Simulation summary

With r2SCAN+D3(BJ), we obtain for neutral antisite gold on the tin sublattice in AuCu4Sn (F-43m) (periodic cell with 24 atoms) a density of states N(E) averaged over approximately EF ± 0.4 eV of 0.333 states/eV per atom.